First-principles data

We ran r²SCAN+SOC on neutral H$_{i}$ in monoclinic ordered Si$_{2.5}$Ge$_{0.5}$C$_{2}$ (Cm) (30-atom host supercell, chemical potentials taken from the elemental phases) (remark: doubtful: it includes the strain energy of another functional's geometry) and found that its E$_{f}$ is 0.63 eV.

We ran HSE06 hybrid DFT on the cubic Sr$_{2}$FeH$_{6}$(1 1 1) surface (Fm$\bar{3}$m) (4.3 Å thick film) (remark: doubtful) and found that its electron affinity is 1.02 eV.

We ran GGA-PBEsol on the M'-type yttrium orthotantalate(0 1 0) surface (16.3 Å thick film) and found that its surface energy is 0.75 J m-2.

When neutral Va$_{Ni}$ (next to 2 Co and 10 Ni) in orthorhombic CoNi$_{3}$ (Cmmm) (supercell of 32 atoms, under cobalt-rich conditions) is calculated with r2SCAN meta-GGA, the E$_{f}$ is 1.60 eV.

We ran GGA-PBEsol on cubic ordered AlAs$_{0.75}$P$_{0.25}$ (P$\bar{4}$3m) and found that its theoretical widest band gap in the vicinity of the Fermi level is 1.226 eV and its theoretical HOMO-LUMO gap is 1.226 eV.

We ran SevenNet-0+D3(BJ) (machine-learned potential) on Ti substituting for Ga in Sc2InGaN4 (P21/m) (1 in 4) and found that its energy of substitution is -3.06 eV.

When Sn$_{Al}$ in orthorhombic ScAl$_{2}$N$_{3}$ (Immm) (1 in every 10 substituted) is calculated with r2SCAN meta-GGA, the lattice constant a is 2.976 angstrom, the unit cell dimension b is 4.330 angstrom, the length of lattice vector c is 9.002 angstrom, the average distance from the impurity site to the 6 nearest atoms is 2.168 angstrom and the atomic volume change ΔΩ/Ω$_{0}$ is 2.822 %.

When monoclinic Ta$_{2}$TiVO$_{8}$ (Cm) is calculated with HSE06 hybrid DFT, the magnetization M is 0.22 μB per atom.

When the wurtzite aluminium nitride(11$\bar{2}$0) surface (P6$_{3}$mc) (6.2 Å thick film) is calculated with GGA-PBEsol, the surface energy is 2.41 J m-2.

We ran GGA-PBE on the rhombohedral ordered Hf$_{0.5}$Zr$_{0.5}$C(11$\bar{2}$0) surface (R$\bar{3}$m) (6.6 Å thick film) and found that its E$_{vac}$ − E$_{F}$ is 3.18 eV.

We ran RPBE on the (001) surface of epsilon-Ti2N (P42/mnm) (6.1 Å film) and found that its density of states N(E) averaged over approximately E$_{F}$ ± 0.2 eV is 0.983 states/eV per atom.

When neutral Sb$_{In}$ (site 6 of 6) in trigonal In$_{6}$AsSb$_{5}$ (P3m1) (36-atom host supercell) is calculated with r²SCAN0, the net μ$_{spin}$ per cell is 0.003 μ_B and the largest single-site spin moment (m$_{max}$) is 0.001 μ_B.

We ran DFT-LDA on the trigonal PtCuAl$_{3}$(11$\bar{2}$0) surface (P3m1) (8.5 Å thick film) and found that its E$_{vac}$ − E$_{F}$ is 4.66 eV.

When the tetragonal Zr$_{2}$N(0 0 1) surface (P4$_{2}$/mnm) (8.2 Å thick film) is calculated with r2SCAN meta-GGA, the E$_{vac}$ − E$_{F}$ is 3.01 eV.

We ran GGA-PBEsol on N substituting for S in HfZrGe2S8 (P422) (12.5% N) and found that its lattice constant a is 6.216 angstrom, its length of lattice vector c is 5.472 angstrom, its average nearest-neighbor distance at the doped site is 1.859 angstrom and its atomic volume change ΔΩ/Ω$_{0}$ is -6.182 %.

We ran LAK on a neutral Si vacancy (site 2 of 2) in Si2SnGeO8 (Cmm2) (24-atom cell, from the pure elements) (remark: doubtful: it includes the strain energy of another functional's geometry) and found that its E$_{f}$ is 14.21 eV.

When Mo substituting for Nb in rhombohedral KNbO3 (R3m) (1 in 7) is calculated with GGA-PBE, the lattice constant a is 5.713 angstrom, the length of lattice vector c is 7.028 angstrom, the average distance from the impurity site to the 3 nearest atoms is 1.897 angstrom and the atomic volume change ΔΩ/Ω$_{0}$ is -0.499 %.

We ran PBE+D3(BJ) on a sheet of TiSSe (R3m) (1 layer) and found that its VBM depth below vacuum is 6.17 eV.

We ran GGA-PBEsol on the (010) surface of AlBN2 (Cm) (5.3 Å film) and found that its VBM depth below vacuum is 5.04 eV.

When the (100) surface of monoclinic GaAlO3 (C2/m) (5.9 Å film) is calculated with PET-OMat-S+D3(BJ) (machine-learned potential), the surface energy is 0.67 J m-2.

When the rhombohedral ordered Ga$_{0.5}$Al$_{0.5}$As$_{0.75}$Sb$_{0.25}$(11$\bar{2}$0) surface (R3m) (10.4 Å thick film) is calculated with GGA-PBE, the theoretical minimum direct band gap is 0.745 eV.

When Si substituting for As in SrCu4As2 (R-3m) (25% Si) is calculated with r2SCAN meta-GGA, the density of states N(E) averaged over approximately E$_{F}$ ± 0.4 eV is 0.241 states/eV per atom.

We ran r²SCAN+rVV10 on a (0 0 1) slab of milotaite (PdSbSe) (9.5 Å thick film) (remark: doubtful) and found that its E$_{vac}$ − E$_{F}$ is 4.86 eV.

When a (11$\bar{2}$0) slab of rhombohedral NaLaO$_{2}$ (sodium lanthanum oxide) (R$\bar{3}$m) (7.2 Å thick film) is calculated with GGA-PBE (remark: doubtful: it includes the strain energy of another functional's geometry), the surface energy is 0.94 J m-2.